Simulation summary

[finite-field PBEsol] H:Si(001)-2×1, those unreacted Si-H bonds that were held in place (14 per cell) around the step H* + H* → H2(g) (with one atom from each of two neighbouring top atoms that aren't dimerised (SiH-H and GeH-H); each site atom also has an outer H), 2.4 nm² supercell (remark: not checked against measurements; the product may have lower forms; each bond is taken as a local mode): total infrared stretching intensity after the reaction step, polarised perpendicular to the surface = 186 km/mol
[finite-field PBEsol] OH-terminated α-cristobalite SiO2(101) with 4.9 single Si-OH groups per nm², those unreacted O-H bonds that were held in place (3 per cell) around the step O-HfCl3* + N2H4 → O-HfCl2(NHNH2)* + HCl (earlier: HfCl4 binds at O-H and loses Cl as HCl), 1.6 nm² supercell (remark: not checked against measurements; another conformer than in r2SCAN+rVV10; each bond is taken as a local mode): total IR int. of their str. modes (before step, out-of-plane E-field) = 30 km/mol